{"formula": "Ta5Nb", "sg": "Pmmm", "xc": "LDA", "D(E) averaged from about 0.2 eV below to about 0.2 eV above EF [states/eV per atom]": 1.039}
{"formula": "HgIn", "sg": "R-3m", "case": "-1.2% (0001) biaxial strain", "xc": "LDA (VWN)", "D(E) averaged from about 0.2 eV below to about 0.2 eV above EF [states/eV per atom]": 0.409, "Fermi velocity averaged over the Fermi surface [10⁵ m/s]": 12.54}
{"formula": "BiO3V", "sg": "P4mm", "xc": "PBE", "D(E) averaged from about 0.2 eV below to about 0.2 eV above EF [states/eV per atom]": 0.404, "spin polarization P close to the Fermi level [%]": 83.91}
{"formula": "BaNi4PbSi2", "sg": "P-6m2", "xc": "PBEsol", "D(E) averaged from about 0.2 eV below to about 0.2 eV above EF [states/eV per atom]": 0.704}
{"formula": "In2TeSe", "sg": "P4/mmm", "xc": "r2SCAN", "remark": "doubtful", "D(E) averaged from about 0.2 eV below to about 0.2 eV above EF [states/eV per atom]": 0.476, "Fermi velocity averaged over the Fermi surface [10⁵ m/s]": 6.842}
{"formula": "SiTi", "sg": "I-4m2", "xc": "PBE", "D(E) averaged from about 0.2 eV below to about 0.2 eV above EF [states/eV per atom]": 0.416, "Fermi velocity averaged over the Fermi surface [10⁵ m/s]": 3.857}
{"formula": "Co2IrPd2Si5", "sg": "P4mm", "case": "at 6 GPa", "xc": "PBE", "D(E) averaged from about 0.2 eV below to about 0.2 eV above EF [states/eV per atom]": 0.560}
{"formula": "SiBiI", "sg": "P3m1", "xc": "LDA", "D(E) averaged from about 0.2 eV below to about 0.2 eV above EF [states/eV per atom]": 0.582, "Fermi velocity averaged over the Fermi surface [10⁵ m/s]": 5.512}
{"formula": "NbO3Pb", "sg": "Pm-3m", "case": "-1.2% (001) biaxial strain", "xc": "PBE", "D(E) averaged from about 0.2 eV below to about 0.2 eV above EF [states/eV per atom]": 0.372}
{"formula": "RuNi2Si6", "sg": "P-3m1", "xc": "AM05", "D(E) averaged from about 0.2 eV below to about 0.2 eV above EF [states/eV per atom]": 0.252}
{"formula": "A15 IrTi3", "xc": "LAK", "D(E) averaged from about 0.2 eV below to about 0.2 eV above EF [states/eV per atom]": 1.186}
{"formula": "Eu2STe", "sg": "P4/mmm", "xc": "PBE", "remark": "doubtful", "D(E) averaged from about 0.2 eV below to about 0.2 eV above EF [states/eV per atom]": 0.646, "spin polarization P close to the Fermi level [%]": 81.86}
{"formula": "tetragonal tungsten silicide", "case": "ε_[110] = +1.2%, uniaxial", "xc": "AM05", "D(E) averaged from about 0.2 eV below to about 0.2 eV above EF [states/eV per atom]": 0.084}
{"formula": "Ga3NPAs", "sg": "P3m1", "case": "+3.6% biaxial strain in the (11-20) plane", "xc": "PBEsol", "D(E) averaged from about 0.2 eV below to about 0.2 eV above EF [states/eV per atom]": 0.091, "E_strained − E_unstrained [meV atom⁻¹]": 22.38, "mean in-plane stress (negative in compression) [GPa]": 5.044}
{"formula": "Al2Si2Y", "sg": "P-3m1", "xc": "PBE", "D(E) averaged from about 0.2 eV below to about 0.2 eV above EF [states/eV per atom]": 0.328}
{"formula": "MoP", "sg": "P-6m2", "xc": "LAK", "D(E) averaged from about 0.2 eV below to about 0.2 eV above EF [states/eV per atom]": 0.360, "Fermi velocity averaged over the Fermi surface [10⁵ m/s]": 6.474, "direction-averaged Drude plasma frequency [eV]": 5.448, "in-plane Drude plasma frequency [eV]": 5.096, "ωp ∥ c [eV]": 6.093, "ρ × λ (directional average) [10⁻¹⁶ Ω m²]": 11.71}